Formula & Symmetry & System & Theory & Result \\
\hline
InCr5S8 & #12 & - & DFT (r2SCAN) & energy above the convex hull 0.0 meV per atom; cohesive energy (E_coh) 4.09 eV per atom; theoretical density 4.06 g/cm³ \\
Ca2Ge3O8 & #12 & p-type carriers & HSE06 with spin–orbit coupling & Seebeck coefficient (1e+18 cm⁻³ doping, 900 K) 846 μV K⁻¹; Seebeck coefficient (1e+19 cm⁻³ doping, 900 K) 647 μV K⁻¹; Seebeck coefficient (1e+20 cm⁻³ doping, 900 K) 449 μV K⁻¹; Seebeck coefficient (1e+21 cm⁻³ doping, 900 K) 249 μV K⁻¹ \\
AgSe2O5 & #15 & - & r2SCAN+rVV10 & NN Se–O separation 1.67 angstrom; NN Ag–O separation 2.12 angstrom \\
Mg2WO5 & #63 & - & DFT (r2SCAN) & maximum phonon frequency 937 cm-1; highest zone-centre LO frequency 916 cm-1 \\